DFT results

r²SCAN+U gives VO (C2/m) a site magnetic moment (max.) of 1.82 Bohr magnetons, a magnetisation μ0M of 0.00 T, an abs(P(EF)) of 0.00 % and an energetic preference for ferromagnetism over the lowest-lying alternative ordering of -287 meV per magnetic atom.

r²SCAN+D4 gives PtGa2V2Te7 (P63/mmc) a site magnetic moment (max.) of 2.45 Bohr magnetons, a magnetisation μ0M of 0.00 T and an energetic preference for ferromagnetism over the lowest-lying alternative ordering of -79 meV per magnetic atom.

r²SCAN+U gives FeSbO4 (P21/c) a site magnetic moment (max.) of 4.03 Bohr magnetons, a magnetisation μ0M of 0.00 T and an energetic preference for ferromagnetism over the lowest-lying alternative ordering of -80 meV per magnetic atom.

DFT (r2SCAN) predicts that Li3Rh2 (P63/mmc) (remark: the magnetic order is undecided) has a site magnetic moment (max.) of 0.29 Bohr magnetons, a magnetisation μ0M of 0.00 T, an abs(P(EF)) of 0.00 % and an energetic preference for ferromagnetism over the lowest-lying alternative ordering of -2 meV per magnetic atom.